First-principles data

Task: estimate the HSE06 hybrid DFT result for RbLiSnBr3Cl3 in P1.
Answer: energy of mixing ΔE$_{mix}$ (reference states: RbLiSnCl$_6$ and RbLiSnBr$_6$, both in space group P312) 0.612 meV/atom